crystal & case & theory & maximum C-F bond length within the adsorbate [Å] \\
\hline
RuO(hexafluoroacetylacetonate) adsorbed on Ru(0001) & hfac: hexafluoroacetylacetonate & rev-vdW-DF2 & 1.38 \\